Computed values

Formula & Symmetry & Method & Remark & Energy relative to the composition-weighted average of LaAuSi and LaAgSi in their P63/mmc forms [meV per atom] \\
\hline
La4Ag3AuSi4 & Imm2 & r²SCAN & doubtful: the cell and its end members may not have kept one structure & 2.695 \\